{"formula": "Sc2Co3Cu", "sg": "R-3m", "xc": "r2SCAN", "bulk modulus [GPa]": 129}
{"formula": "barite-type RbClO4", "xc": "r2SCAN", "bulk-to-shear modulus ratio": 2.64, "speed of longitudinal sound waves [km s⁻¹]": 3.01, "shear-wave speed cs [km s⁻¹]": 1.51, "average sound velocity [km s⁻¹]": 1.69, "Debye characteristic temperature [K]": 197, "minimal lattice thermal conductivity (k_min) [W m⁻¹ K⁻¹]": 0.51}